Calculated properties

model native oxide of Cu: Cu2O(100), bridging OH coverage 5.6 per nm², reaction Mo(NMe2)4 → Mo(NMe2)3* + NMe2* (with further changes of bonds; Mo(NMe2)4 = tetrakis(dimethylamido)molybdenum), 1.43 nm² periodic slab model by r2SCAN+rVV10 (remark: other bonds change too) → bond distance of the new Mo-O bond in the final state 1.86 Å, bond distance of the new N-Cu bond in the final state 1.90 Å
the gas-phase reaction SiCl3(OCH2CF3) → SiCl3 + OCH2CF3 by ωB97M(2)//PBE0-D3(BJ) (remark: not checked against measurements) → bond-breaking enthalpy at 298 K 493.3 kJ mol⁻¹
reaction Ru(Me-amd)2(CO)2* + O* → Ru(Me-amd)2(CO)* + CO2* on Ru(10-15), Me-amd: N,N'-dimethylacetamidinate by optB88-vdW//rev-vdW-DF2 (remark: the same calculation in rev-vdW-DF2 missed its lab check; only an estimate, as no saddle converged) → E_a relative to separately adsorbed reactants 1.99 eV
low-density amorphous InGaZnO4 (4.75 g/cm³), In atom (bonded to 5 O; to 4 O without the defect; 2.97 Å from the defect) at an O vacancy (charge +2; the missing O was bonded to 1 In and 1 Ga; nearest metals In at 2.4 Å, Ga at 2.5 Å, In at 3.0 Å, Ga at 3.3 Å and Zn at 3.3 Å) by r²SCAN (remark: not checked against measurements; a learned potential made the glass; includes a lasting rearrangement of the glass; without the cell's charged background, about 0.2 eV higher per unit of positive charge; with the core hole its sign may differ) → In 1s XPS binding energy shift (initial-state approximation) referenced to the mean of all In sites in the defect-free film 0.26 eV, initial-state contribution to the In 1s binding energy shift, referenced to the same atom with no defect present 0.09 eV
polar orthorhombic (Pca21) HfO2 with Ti on 6.25% of the cation sites, (111) film at -1% biaxial strain, one quasi-random Hf30Ti2O64 cell by r2SCAN+rVV10 (remark: not checked against measurements) → lattice constant a 5.198 Å, lattice constant b 4.978 Å, unit-cell dimension along the c axis 5.010 Å
4H-SiC [P63mc], Hg on Si's site, on the hexagonal site of Si, net spin 3 μB at charge +1 and 2 μB at charge 0 by DD-r2SCAN (remark: such barriers missed their lab check, and real ones can be far lower) → hole capture barrier E_b (classical, CCD, initial charge state q = 0) 0.21 eV, Marcus activation energy for hole capture by the defect in charge state 0 0.17 eV
lone Ru atom adsorbed on Ti(0001) with both in-plane lattice constants expanded by 1.5% by transition-state theory on PBEsol (remark: not checked against measurements) → surface-diffusion hop rate per path, lowest-barrier direction, 25 °C 9.1e+06 s⁻¹, surface-diffusion hop rate per path, lowest-barrier direction, 100 °C 1.1e+08 s⁻¹, surface-diffusion hop rate per path, lowest-barrier direction, 250 °C 2e+09 s⁻¹, surface-diffusion hop rate per path, lowest-barrier direction, 400 °C 9.6e+09 s⁻¹
wz-GaN with a cation-site Y concentration of 8.33%, (0001) film, +2% biaxial strain, one Ga44Y4N48 SQS, single-domain by r2SCAN+rVV10 → frozen-ion piezoelectric stress coefficient e33 -0.78 C/m², ion-relaxation contribution to e33 2.19 C/m², clamped-ion elastic constant C33 398 GPa
o-hafnium oxide [Pca2_1], hafnium-site molybdenum (Mo_{Hf}), each chemical potential set to the energy per atom of the pure element by HSE (remark: a hybrid suits this metal reservoir poorly; not checked against measurements) → formation energy with the Fermi level at midgap 5.70 eV, ground-state defect charge for E_F − E_V = E_g/2 0.00 e, formation energy at the VBM for charge state +2 1.02 eV, formation energy at the VBM for charge state +1 3.15 eV, formation energy at the VBM for charge state 0 5.70 eV, formation energy at the VBM for charge state -1 9.64 eV
α-cristobalite SiO2(101) slab bearing 4.9 single silanols (≡Si-OH) per square nanometer of surface, band of the Si-O stretch of O bonded to Hf and Si (mixed with the Hf-O stretch of O bonded to Hf and Si; motion of the slab's own bonds; one mode per cell) at the reacting site before the step O-Hf(C5H5)(NMe2)2* → O-HfH(C5H5)(NMe2)* + MeN=CH2 (earlier: HfCp(NMe2)3 binds at O-H and loses NMe2 as HNMe2), slab model with a cell area of 1.6 nm² by rev-vdW-DF2 (remark: not checked against measurements) → per-cell infrared absorption intensity for light polarized normal to the surface 310 km/mol
reaction Rh(EtCp)(chd)(g) + 26 H2O(g) → Rh(s) + 13 CO2(g) + 69/2 H2(g), chd: 1,3-cyclohexadiene by rev-vdW-DF2 (remark: this method missed its lab check, putting depositions too far uphill) → ΔE_el for the reaction 12.07 eV, reaction Gibbs energy at 200 °C with all gaseous species at partial pressures of 1 bar -4.52 eV, reaction Gibbs energy at 300 °C with all gaseous species at partial pressures of 1 bar -6.70 eV, reaction Gibbs energy at 400 °C with all gaseous species at partial pressures of 1 bar -8.98 eV
an adlayer of atomic H on Si-terminated PtSi(011) (axes b < a < c), 1.58 nm² cell by RPBE//rev-vdW-DF2 (remark: not checked against measurements; the surface itself rearranges) → mean energy of formation per adsorbate from H2(g) at 15.2 per nm² 0.03 eV, mean energy of formation per adsorbate from H2(g) at 17.7 per nm² 0.11 eV, mean energy of formation per adsorbate from H2(g) at 20.3 per nm² 0.19 eV, mean energy of formation per adsorbate from H2(g) at 23.4 per nm² 0.29 eV
a free-standing (100) film of 2 cation layers cut from monoclinic (P21/c) ZrO2, bare by r2SCAN on r2SCAN+rVV10 geometries (remark: not checked against measurements) → surface energy (mean of both faces) 1.60 J m⁻², energy measured from that of the bulk P21/c monoclinic structure 1386.6 meV per cation, magnitude of the vacuum-level offset between the two faces 0.00 eV
one added water molecule (whole or as two hydroxyls) in amorphous In-Ga-Zn oxide (In:Ga:Zn = 4:2:3), at a site beside a void where it rests at charge 0 as two hydroxyls, with O bonded to Zn at 1.93 Å, Ga at 1.96 Å, and O bonded to Ga at 1.92 Å, Zn at 1.97 Å, In at 2.44 Å by HSE (remark: a learned potential made the glass; not checked against measurements, and a related check on crystals missed; one site in one model) → energy of the hydroxyl pair with respect to the undissociated molecule -0.84 eV
H adatom on the Ir(111) surface with an initial Zn areal density of 15.5 nm⁻², periodic surface cell of 1.03 square nanometres by RPBE//rev-vdW-DF2 (remark: the same calculation in rev-vdW-DF2 missed its lab check on clean surfaces) → formation energy relative to H2(g) 0.54 eV, change in adsorbate binding energy from the clean surface (positive = weakened, negative = strengthened) 0.91 eV
H-covered 4H-SiC(000-1), neutral N atom on C's site, 0.98 nm² simulation cell by r2SCAN+rVV10 (remark: its electronic state is in doubt) → mean bond distance from N in the top atomic layer to neighbouring host atoms 1.89 Å
acetic acid adsorbed on fluorinated rutile TiO2(110), with 5.2 terminal F and 5.2 bridging F per nm², molecular adsorbate, areal density 0.87 nm⁻² by rev-vdW-DF2//r2SCAN+rVV10 (remark: not checked against measurements; depends on the slab's thickness; the surface is metastable, as it has a lower form) → energy of adsorption, negative when adsorption is favorable -0.39 eV
bare molybdenum(110), reaction [C6H17N2Si]* + MoO2(acac)2 → acac* + [C6H17N2Si]MoO2(acac)* (MoO2(acac)2 = bis(acetylacetonato)dioxomolybdenum) at a full inhibitor layer of bis(dimethylamino)dimethylsilane (bound by SiMe2(NMe2)2 → SiC6H17N2* + ½ H2; 2.0 per nm²), lateral cell area 1.54 nm², under 10 Pa of gas by transition-state theory on optB88-vdW//r2SCAN+rVV10 (remark: not checked against measurements; from a constrained structure, not a true saddle; the adsorbed precursor is ionized, so this holds only at about one per cell; with estimated vibrations) → log10(k/s⁻¹) from the adsorbed state at 250 °C -27.2
gaseous ZnEt2(NHMe2), name: (dimethylamine)diethylzinc by B2GP-PLYP-D3(BJ)//ωB97X-D3(BJ) (remark: not checked against measurements; the ion is at best metastable) → VDE (fragmented anion, loosely held together) 0.22 eV
Si (silicon), substitutional germanium dopant (Ge_{Si}), lowest-energy structure taken separately for each charge by r²SCAN → elastic dipole P at charge 0, with P_ij = P δ_ij (positive for expansion of the host) 1.3 eV
dissociation of adsorbed C2H6 into adsorbed C2H5 and H on the Al/Ir-terminated IrAl(110) surface by rev-vdW-DF2 (remark: this method missed its lab check) → activation barrier relative to the adsorbed reactant 0.59 eV, transition-state energy relative to the gas-phase reactant 0.37 eV
H⁺ release from CH3N5 forming CH2N5⁻ in aqueous medium, ligand, in any protonation state: 5-aminotetrazolate by ωB97M-V/SMD//B3LYP-D4 with 12 explicit outer waters (remark: the method's mean absolute error on like measurements is 1.1 log units) → pKa (25 °C) 6.7, standard Gibbs free energy of reaction at 25 °C 38.2 kJ mol⁻¹
unsupported ultrathin film of alpha-phase Al2O3 (corundum, R-3c) consisting of 4 cation layers parallel to (0001), indices based on a 4.8 × 4.8 × 13.0 Å unit cell, bare surfaces by r2SCAN+rVV10 (remark: not checked against measurements; the k-mesh can miss a band edge) → mean ionization potential (IP) of the top and bottom surfaces 6.69 eV, electron affinity averaged over both surfaces 1.32 eV, computed VBM–CBM gap (counting any surface states) 5.36 eV
HfO2 in the antipolar Pbca phase with Sn substituting on 3.12% of cation sites and uncompensated V_O on 3.12% of O sites, zero external stress, random alloy modelled by one Hf31SnO62 SQS by r2SCAN+rVV10 → V per cation 32.88 Å^3